TlCu3Se2 (C2/m)
functional: MACE-MPA-0 (machine-learned potential)
volume: 20 Å³ per atom